Formula; Symmetry; Functional; Remark; Mixing enthalpy with respect to P-4m2 Cs3KS2 and P-4m2 Cs3NaS2 [meV per atom]
Cs6KNaS4; I-42m; PET-MAD-S 1.6 (machine-learned potential); doubtful: the cell and its end members may not have kept one structure; -1.199